Calculated properties

SOGGA11 gives Cr substituting for Fe (site 3 of 4) in Fe13Si3 (Pm-3m) (1 in 26) (remark: doubtful) a density of electronic states g(E) within roughly 0.4 eV on either side of the Fermi level of 1.026 states/eV per atom, a spin polarisation in the vicinity of the Fermi level of 25.00 %, a net magnetic moment of the simulation cell (spin only) of 37.39 Bohr magnetons and a maximum site-projected spin moment of 2.378 Bohr magnetons.

hybrid DFT (HSE06) predicts that Ag substituting for Y in YSi2 (P6/mmm) (1 in 8) has a density of electronic states g(E) within roughly 0.4 eV on either side of the Fermi level of 0.413 states/eV per atom.